Simulation summary

3C-SiC (F-43m) with B on 6.25% of the C sites (3.0×10²¹ cm⁻³), periodic array of neutral dopants, at the undoped r2SCAN lattice, no spin-orbit coupling
functional: r²SCAN
remark: not checked against measurements; the mass is rough, as the band is strongly mixed
folding-corrected band slope dE/dk at the Fermi surface relative to the undoped band's: 1.01